formula & space group & theory & result \\
\hline
Ga5BN6 & P-62m & r²SCAN+rVV10 & theoretical density 4.949 g/cm³; ⟨d$_{NN}$⟩ 1.715 Å; lattice constant a 5.353 Å; lattice constant c 5.995 Å; mean separation ⟨d⟩ between boron and its 3 closest neighbors 1.514 Å; mean separation ⟨d⟩ between gallium and its 3 closest neighbors 1.844 Å \\
KRb2Tl3I6 & C2/m, monoclinic & r²SCAN & theoretical density 4.731 g/cm³; ⟨d$_{NN}$⟩ 3.556 Å; lattice constant a 8.798 Å; b 15.23 Å; lattice constant c 8.805 Å; interaxial angle β in the conventional cell 109.4 deg \\
ZnCdHgO$_{3}$ & C2/m & GGA-PBEsol & theoretical density 8.944 g/cm³; ⟨d$_{NN}$⟩ 2.092 Å; lattice constant a 17.18 Å; b 3.227 Å; lattice constant c 5.714 Å; interaxial angle β in the conventional cell 92.15 deg \\
Mg$_{8}$Sn$_{2}$Se$_{5}$STe$_{4}$ & Pm & r²SCAN & theoretical density 4.780 g/cm³; ⟨d$_{NN}$⟩ 2.806 Å; lattice constant a 7.009 Å; b 4.050 Å; lattice constant c 16.92 Å; interaxial angle β in the conventional cell 97.91 deg \\
CoPt$_{3}$Al$_{4}$ & R3 & r²SCAN & theoretical density 11.21 g/cm³; ⟨d$_{NN}$⟩ 2.490 Å; lattice constant a 6.817 Å; lattice constant c 8.301 Å; mean separation ⟨d⟩ between platinum and its 7 closest neighbors 2.585 Å; mean separation ⟨d⟩ between cobalt and its 7 closest neighbors 2.554 Å \\
Pt2Co5Rh3Ni6 & C2 & r²SCAN & theoretical density 11.59 g/cm³; ⟨d$_{NN}$⟩ 2.484 Å; lattice constant a 5.150 Å; b 20.52 Å; lattice constant c 4.464 Å; interaxial angle β in the conventional cell 125.2 deg \\
Cd$_{3}$Zn$_{2}$Se$_{3}$TeS & Cm & HSE & theoretical density 5.351 g/cm³; ⟨d$_{NN}$⟩ 2.527 Å; lattice constant a 22.27 Å; b 4.215 Å; lattice constant c 5.931 Å; interaxial angle β in the conventional cell 105.4 deg \\
Na$_{2}$Li$_{2}$V$_{4}$SeS$_{7}$ & Cm & HSE & theoretical density 3.833 g/cm³; ⟨d$_{NN}$⟩ 2.434 Å; lattice constant a 27.34 Å; b 3.256 Å; lattice constant c 5.639 Å; interaxial angle β in the conventional cell 101.8 deg \\
LaNdAl$_{2}$O$_{2}$Se$_{4}$ & Cm & GGA-PBEsol & theoretical density 6.216 g/cm³; ⟨d$_{NN}$⟩ 2.311 Å; lattice constant a 11.35 Å; b 3.852 Å; lattice constant c 8.369 Å; interaxial angle β in the conventional cell 90.80 deg \\
Ti2TaNb3Mo10 & Pmmm & r²SCAN & theoretical density 9.725 g/cm³; ⟨d$_{NN}$⟩ 2.758 Å; lattice constant a 6.369 Å; b 6.371 Å; lattice constant c 6.375 Å; mean separation ⟨d⟩ between tantalum and its 8 closest neighbors 2.761 Å \\
ScGaAlP$_{3}$ & C222 & HSE & theoretical density 2.910 g/cm³; ⟨d$_{NN}$⟩ 2.411 Å; lattice constant a 5.585 Å; b 16.86 Å; lattice constant c 5.686 Å; mean separation ⟨d⟩ between gallium and its 4 closest neighbors 2.400 Å \\
RbKMg$_{2}$BiSb & Imm2 & r²SCAN & theoretical density 4.101 g/cm³; ⟨d$_{NN}$⟩ 3.192 Å; lattice constant a 6.917 Å; b 6.920 Å; lattice constant c 17.05 Å; mean separation ⟨d⟩ between bismuth and its 4 closest neighbors 2.990 Å \\